Computed values

Crystal	Symmetry	Case	Functional	Remark	Result
Hf4CuC2S	P-6m2	-	GGA-PBEsol	-	minimum optical phonon frequency ω_min at the Γ point (imaginary modes negative) 46.20 1/cm
ordered AlTa0.5Nb0.5O4	Immm	-	GGA-PBEsol	-	calculated bandgap energy 1.6 eV
ordered In2S0.5Se0.5Te2	Pm	constrained to the Sb4SSeTe4 lattice	r2SCAN+D3(BJ)	without LO-TO splitting	highest optical phonon frequency at Γ 252 1/cm
Sr6Ir3Zn2Cd	Cm	-	r²SCAN	-	enthalpy of formation -0.3 eV/atom
Zn5NiO6	C2/m	+4.5% shear deformation between [100] and [010]	PBEsol+DMFT	-	largest long-lived d-shell local moment in the paramagnetic state 1.886 Bohr magnetons; instantaneous d-shell moment (maximum over sites) 1.915 Bohr magnetons
Fe3Al2Ge	P-3m1	-	r²SCAN	doubtful	net magnetization 0.2 μ_B/atom
Bi4Sb2Se3	P-3m1	-	DFT-LDA	-	harmonic mean of the directional hole effective masses 0.153 m_0; shear modulus (VRH average) 33.28 GPa; E_Hill 82.40 GPa; stiffness matrix element C11 104.8 GPa; stiffness matrix element C12 27.78 GPa
IrCu2	Immm	-	GGA-PBEsol	-	DOS within ~0.2 eV of E_F 0.688 states/eV per atom; avg. Fermi velocity v_F 4.640 10⁵ m/s; shear modulus (VRH average) 67.90 GPa; E_Hill 185.2 GPa; unscreened plasma energy averaged over polarisation directions 6.161 eV; mean ρ_0 × λ over crystal directions 7.538 10⁻¹⁶ Ω m²
SrLa2S2H4	I4/mmm	-	SevenNet-0 (machine-learned potential)	-	shear modulus (VRH average) 33.58 GPa; E_Hill 85.86 GPa; stiffness matrix element C11 116.2 GPa; stiffness matrix element C12 42.16 GPa; stiffness matrix element C13 44.78 GPa; stiffness matrix element C33 89.45 GPa
In3AlAs3Sb	Pmm2	-	AM05	-	volume 28 Å³/atom
ordered Sr0.75Ca0.25O	Pm-3m	ε_[001] = +0.5%, uniaxial	mBEEF	-	elastic strain energy 0.206 meV atom⁻¹; uniaxial stress σ (positive in tension) 0.778 GPa
Na2LaYSe4	P2/m	-	MACE-MPA-0 (machine-learned potential)	-	volume 28 Å³/atom